When Pd<sub>3</sub>RhCo<sub>6</sub> (Amm2, no. 38) is calculated with r2SCAN (remark: doubtful: it includes the strain energy of another functional's geometry), the alloy formation enthalpy from the I4/mmm parent compounds Rh<sub>2</sub>Co<sub>3</sub> and Pd<sub>2</sub>Co<sub>3</sub> is 8.874 meV atom⁻¹.